{"compound": "Ta2V3C4", "space_group": "#12", "method": "r²SCAN", "modulus of rigidity (G) [GPa]": 166, "Young modulus [GPa]": 412}
{"compound": "Y2GaP", "space_group": "#63", "method": "r²SCAN", "modulus of rigidity (G) [GPa]": 50, "Young modulus [GPa]": 124}